According to optPBE-vdW, the point defect Si_Ga (next to 1 P and 3 Sb) in InGa4P2Sb3 in Cm, No. 8 (1 in 12) has an electronic DOS in a window of about ±0.4 eV centered on the Fermi energy of 0.187 states/eV per atom.